Simulation summary

We ran r2SCAN on La1 O6 Y3 (No. 206) and found that its maximum directional lattice thermal conductivity at 300 K from the Boltzmann transport equation with r2SCAN is 7.07 W/(m K).
We ran BSE on r2SCAN on Cu1 O1 Rb1 (No. 139) and found that its O K-edge XLD is 1.75 Mb and its BSE core-exciton binding energy of the first O K-edge peak is 0.7 eV.
We ran r2SCAN+rVV10 on the (100) Se7 Y4 surface (No. 111) and found that its electron work function is 3.75 eV.
When Ba2 Si1 Te4 (No. 11) is calculated with DD-r2SCANH with spin-orbit coupling, the theoretical E$_{gap}$ is 2.01 eV.
When potassium phosphide (No. 194) is calculated with HSE06+D3, the theoretical E$_{gap}$ is 0.99 eV.
We ran r2SCAN on O5 Ti4 (No. 87) and found that its volume per atom is 10.0 Å³ per atom.
We ran r2SCAN on N2 Nb3 (No. 167) and found that its density ρ is 8.19 g/cm3, its energy above the convex hull of competing phases is 33 meV per atom, its cohesion energy is 6.89 eV/atom and its density of states at the Fermi energy is 0.51 per eV per atom.
We ran r2SCAN on the (112) Hg3 Sn3 Th2 surface (No. 47) and found that its E$_{surf}$ is 0.75 J/m^2.